Calculations on the reaction O-H* + Sn(NMe2)4 → O-Sn(NMe2)3* + HNMe2 (first ligand exchange) on amorphous SiO<sub>2</sub> with a surface OH concentration of 4.1 per nm² (surface cell area 1.45 nm²) with HSE06-D3(BJ)//r²SCAN+rVV10 (remark: not checked against measurements; one patch of a glass that a learned potential made) yield an adsorption energy before reaction (negative if bound) of -1.67 eV, an energy of the separated products relative to the separated reactants of -1.62 eV, an energy change from the separated reactants to the separated products, at the energetically preferred site found of -1.71 eV, a reaction energy from separated reactants to adsorbed products, before desorption of -1.96 eV and an E<sub>des</sub> (product) of 0.34 eV.

Calculations on the reaction H2S(g) → SH* + H* (dissociative adsorption) at the two atoms of one dimer (bare Si and bare Si) on otherwise H-covered Si(001)-2×1 (2.36 nm² cell) with HSE06-D3(BJ)//r²SCAN+rVV10 with a ωB97M-V cluster correction (remark: not checked against measurements) yield an adsorption energy before reaction (negative if bound) of -0.77 eV and a reaction energy relative to the separated reactants of -2.80 eV.

Calculations on the reaction Si2H6(g) + Cl* → SiH3* + SiH3Cl(g) (exchange with a surface group; the two bonds swap partners) at a surface Ge atom next to Ge on Cl-covered Si(001)-2×1 (2.36 nm² cell) with ωB97M-V//r²SCAN+rVV10 (remark: not checked against measurements) yield an adsorption energy before reaction (negative if bound) of -0.26 eV, an energy of the separated products relative to the separated reactants of -0.83 eV and a reaction energy from separated reactants to adsorbed products, before desorption of -0.86 eV.